When a Si dangling bond (backed by three Si, a model of the Pb1 centre) with added H near the interface of model 2 of the SiO₂/Si(001) interface (1.1 Å into the Si from interface 2) is calculated with hybrid DFT (HSE06) (remark: one site in one model; a lower structure may be missing; this method missed its lab check), the defect binding energy (positive if binding is favorable) relative to H_i placed 7.0 Å inside the Si, with the Fermi energy at the VBM of Si is 1.82 eV, the E_bind w.r.t. interstitial H lying 7.0 Å into the Si (mid-gap Fermi energy in Si, positive for exothermic binding) is 2.44 eV and the hydrogen binding energy relative to its interstitial position 7.0 Å into the silicon (Fermi energy at the conduction-band minimum of Si, positive if favourable) is 2.27 eV.

We ran hybrid DFT (HSE06) on a Mg–F defect pair (Mg_Si–F_O) in alpha-quartz SiO₂ (net spin 1 μB at charge +2 and 0 μB at charge +1) (remark: it has rearranged away from the named sites) and found that its generalized coordinate change ΔQ, charge states +2/+1 is 2.53 amu^½ Å and its max. atomic displacement, +2/+1 is 0.30 Å.

We ran DFT (r2SCAN) on an O atom (bonded to 4 In at 2.09 to 2.36 Å) in amorphous In-Ga-Zn-O (In:Ga:Zn = 3:2:1) (defect-free, quenched sample 5) (remark: such values missed their lab check; a learned potential made the glass) and found that its ¹⁷O quadrupole coupling constant (C_Q) is 1.31 MHz and its electric field gradient asymmetry parameter is 0.57.

We ran LAK on r2SCAN geometries on an O atom (bonded to 1 In and 2 Ga; to 2 In and 2 Ga without the defect; 2.90 Å from the defect) at an O vacancy (charge +2; the missing O was bonded to 2 In and 1 Ga; nearest metals In at 2.2 Å, In at 2.2 Å, Ga at 2.9 Å, In at 3.1 Å and Ga at 3.2 Å) in amorphous indium gallium oxide with an atomic In:Ga ratio of 2:1 (remark: such values missed their lab check; a learned potential made the glass; the sign means little, as η is near 1) and found that its ¹⁷O quadrupole coupling constant (C_Q) is 4.82 MHz.

We ran RPBE//r2SCAN+rVV10 on the etch step (*N)SiF3 + H2S(g) → *NH + SiF3(SH)(g) (H2S breaking the last Si-N back bond; once the site has reacted with 2 HF; the site also has a dative bond) on β-Si3N4(0001) with 6.0 NH2 and 6.0 NH per nm² (1.50 nm² cell) (remark: r2SCAN+rVV10 missed its lab check on barriers; other bonds change too; the reference surface relaxed to a lower form) and found that its energy barrier from the adsorbed reactants to the transition state is 1.46 eV, its relative TS energy (separated reactants = 0) is 1.49 eV, its backward barrier from the surface-bound products is 1.60 eV and its overall Ea (max. rise from any state to a later one, incl. desorption) is 1.49 eV.

We ran HSE06 on r2SCAN geometries on an O atom (bonded to 1 Ga and 2 Zn; 2.95 Å from the defect) at interstitial H (charge -1; as H on metal; nearest metals Zn at 1.6 Å, Zn at 1.6 Å, Ga at 2.7 Å, Ga at 3.0 Å and Ga at 3.4 Å) in amorphous Ga-Zn oxide (Ga:Zn = 1:1) (remark: such values missed their lab check; a learned potential made the glass; usually not the lowest form at this charge; includes a lasting rearrangement of the glass) and found that its ¹⁷O quadrupole coupling constant (C_Q) is 5.50 MHz.

We ran hybrid DFT (HSE06) on missing O atom near the interface of a HfO₂ film on GaN(0001) (0.8 Å into the amorphous HfO2 from interface 1, the Ga face, (0001), of GaN against HfO2, at a site bonded to 1 Ga + 2 Hf) (remark: one site in one model; shallow levels aren't counted; includes a wider rearrangement of the stack; a lower structure may be missing) and found that its stable charge state q at EF = EV (GaN) is 2 e and its stable charge state for the Fermi level at the GaN conduction band minimum is 0.00 e.

We ran PBEsol on r2SCAN+rVV10 geometries on a free-standing (001) slab of monoclinic (P21/c) HfO₂ with 6 cation layers (2×1 cell, bare, doped with 1 Zr for Hf per 53 Å² cell, dopants in the second cation layer) (remark: the same calculation in r2SCAN+rVV10 missed its lab check) and found that its segregation energy from the film's middle (negative if favorable) is -0.014 eV per Zr.

When a freestanding [21̄1̄0]-oriented nanowire, 1.35 nm in diameter, of Al₃Ir in P6₃/mmc (40 atoms per repeat, as Al30Ir10, 300 K, current along the wire) is calculated with RPBE on rescaled r2SCAN geometries (remark: not checked against measurements), the ballistic conductance for a Fermi level shift of -0.2 eV is 9.06 G₀, the ballistic conductance for a Fermi level shift of -0.1 eV is 9.45 G₀, the ballistic conductance for a Fermi level shift of +0.1 eV is 7.52 G₀ and the ballistic conductance for a Fermi level shift of +0.2 eV is 8.37 G₀.

When gaseous Mn(NH2)(CO)3 (name: amidotricarbonylmanganese) is calculated with CCSD(T)//ωB97X-D3(BJ) (remark: not checked against measurements; spin-contaminated), the vertical EA is 1.26 eV, the adiabatic EA is 1.63 eV and the anion vertical detachment energy is 1.94 eV.

We ran rev-vdW-DF2 on an ordered monolayer of the amine C12H27N (R-NH2 → RNH2*, R = dodecyl) on bare (101̄0) surface of AlN (remark: not checked against measurements; a small difference, which magnifies errors; at one density or more, protons moved, so the layer isn't quite the equation's product) and found that its ΔE per added molecule (2.59 → 3.24 molecules/nm², ΔE < 0 favorable) is -3.2 eV and its ΔE per added molecule (3.24 → 4.32 molecules/nm², ΔE < 0 favorable) is -3.0 eV.

We ran r2SCAN+rVV10 on zirconium ad-atom on a single freestanding sheet of 2H-phase MoTe₂ (remark: the same atoms are lower as another defect; such values missed their lab check) and found that its acceptor ionization energy (0/1-) is 1.21 eV, its (0/1-) thermodynamic transition level below the conduction band edge is -0.03 eV and its (0/-1) transition level referenced to vacuum is -3.87 eV.

We ran HSE06 at r2SCAN's lattice on a N–Ca defect pair (N_O–Ca_Zr) in monoclinic ZrO₂ (charge +1, at a 3-fold site of O, C1 symmetry) and found that its N–O bond length at the defect is 1.239 Å.

We ran PBEsol ΔSCF on r2SCAN+rVV10 geometries on a surface O atom (bonded to 2 Hf; level with the adsorbate-free surface's top heavy atom) beside reacted Ta(NMe2)5 (split into C8H24N4Ta (on Hf and O) and C2H6N (on Hf)) on bare monoclinic HfO2(001) (coverage 0.95 per nm²) (remark: its lab check passed, but had no case like this; the surface is metastable, as it has a lower form; includes a rearrangement of the slab; other products may be lower) and found that its EB(O 1s) (adsorbate-free surface E_vac = 0, calibrated to one experimental line) is 535.09 eV and its ΔBE(O 1s) vs. the substrate peak is -1.09 eV.

We ran DFT (r2SCAN) on an O atom (bonded to 4 In; 3.22 Å from the defect) at interstitial H (charge -1; as a hydroxyl; nearest metals Zn at 2.5 Å, In at 2.5 Å, Zn at 2.5 Å, In at 2.9 Å and Zn at 3.1 Å) in amorphous indium zinc oxide with an atomic In:Zn ratio of 2:1 (remark: not checked against measurements; a learned potential made the glass; it may ionize in a larger cell; metals trap two of the electrons, and in HSE06 such forms are almost never as stable as charge +1; without the cell's charged background, about 0.2 eV higher per unit of positive charge; with the core hole its sign may differ) and found that its initial-state chemical shift of the O 1s binding energy from its mean in the defect-free film is -0.53 eV and its initial-state O 1s core-level shift (CLS) from the same atom's binding energy in the pristine structure is 0.35 eV.

When a surface O atom (bonded to H and 2 Al, and to Al of the adsorbate; donating 2 H bonds to O; 0.1 Å above the adsorbate-free surface's top heavy atom) beside the adsorbed product of the step O-AlEt2* + O3 → O-AlEt(CH2CH2-OOOH)* (earlier: AlEt3 monomer binds at O-H and loses Et as C2H6) on hydroxylated α-Al₂O₃(0001) surface with 15.3 bridging OH groups per nm² (coverage 0.73 per nm²) is calculated with PBEsol ΔSCF on r2SCAN+rVV10 geometries (remark: its lab check passed, but had no case like this; the product may have lower forms), the EB(O 1s) (adsorbate-free surface E_vac = 0, calibrated to one experimental line) is 535.84 eV and the ΔBE(O 1s) vs. the substrate peak is 1.50 eV.